According to DFT (PBE), rhombohedral Au3VSe3S (R3m) has a B_0 of 32 GPa.